Computed values

* VSe₂H, 2D slab, bilayer, 180° twist, Se on top of Se: TASK ionization energy 5.77 eV